First-principles data

crystal & symmetry & case & theory & result \\
\hline
AgNaS & Pnma & in the unit cell of AgCuS & PBEsol & mean distance to the nearest neighbour 2.521 Å; mean distance from the Na site to its 3 nearest neighbours 2.781 Å \\
Y3GaAl2N6 & P3m1 & on the lattice of In3GaAl2N6 & PBEsol & mean distance to the nearest neighbour 1.962 Å; mean distance from the Y site to its 4 nearest neighbours 2.142 Å \\
PbHfNP & - & ultrathin sheet, -1.5% in-plane biaxial strain & PBE & mean distance to the nearest neighbour 2.429 Å; height between the outermost atoms 4.471 Å; shortest distance from P to its first shell of neighbours 2.772 Å; longest distance from P to its first shell of neighbours 2.841 Å \\
Rb$_3$CuO$_2$ & R$\bar{3}$c & under +2.25% shear between [0001] and [11$\bar{2}$0] & PBE & mean distance to the nearest neighbour 2.361 Å; shortest distance from Cu to its first shell of neighbours 1.820 Å; longest distance from Cu to its first shell of neighbours 1.820 Å \\
YGaAlN$_3$ & Imm2 & (001) plane strained biaxially by +2.4%, remaining dimensions unchanged & PBEsol & mean distance to the nearest neighbour 2.112 Å; shortest distance from Y to its first shell of neighbours 2.323 Å; longest distance from Y to its first shell of neighbours 2.355 Å \\
Al$_3$PAsSb & P3m1 & under +1.5% shear between [0001] and [11$\bar{2}$0] & r2SCAN & mean distance to the nearest neighbour 2.452 Å; shortest distance from Al to its first shell of neighbours 2.370 Å; longest distance from Al to its first shell of neighbours 2.658 Å \\
L12 Pd$_3$Au & Pm$\bar{3}$m & (110) plane strained biaxially by +2%, remaining dimensions unchanged & PBE & mean distance to the nearest neighbour 2.825 Å; shortest distance from Pd to its first shell of neighbours 2.825 Å; longest distance from Pd to its first shell of neighbours 2.881 Å \\
CaAu$_2$ZrSe$_4$ & Imm2 & in the unit cell of SrAu$_2$ZrSe$_4$ & PBE & mean distance to the nearest neighbour 2.654 Å; mean distance from the Ca site to its 5 nearest neighbours 2.970 Å \\
KAuS$_5$ & Ibam & under +1.2% shear between [010] and [001] & PBE & mean distance to the nearest neighbour 2.302 Å; shortest distance from Au to its first shell of neighbours 2.320 Å; longest distance from Au to its first shell of neighbours 2.320 Å \\
8H-SiC & - & (10$\bar{1}$0) plane strained biaxially by +3%, remaining dimensions unchanged & PBEsol & mean distance to the nearest neighbour 1.907 Å; shortest distance from Si to its first shell of neighbours 1.906 Å; longest distance from Si to its first shell of neighbours 1.946 Å \\
Al$_2$O$_3$ & R3m & (0001) plane strained biaxially by +1.5%, remaining dimensions unchanged & r2SCAN & mean distance to the nearest neighbour 1.880 Å; shortest distance from Al to its first shell of neighbours 1.760 Å; longest distance from Al to its first shell of neighbours 2.007 Å \\
Mo$_6$IrPt & Pm$\bar{3}$ & under +3.38% shear between [110] and [001] & PBE & mean distance to the nearest neighbour 2.561 Å; shortest distance from Ir to its first shell of neighbours 2.771 Å; longest distance from Ir to its first shell of neighbours 2.815 Å \\